First-principles data

Calculations on a nitrogen–aluminum defect pair (N_Si–Al_Si) in diamond cubic elemental silicon (net spin moment: 0 μB for charge 0, 1 μB for charge -1) with DD-r2SCAN (remark: such values missed their lab check) yield a PL band width W(0 K) for hole capture by the -1 state of 0.10 eV.